When Sr14Nb6O29 (P1, No. 1) is calculated with r²SCAN with spin–orbit coupling, the spin splitting ΔEVB is 0.00 meV and the spin-orbit-induced spin splitting in the conduction band is 0.00 meV.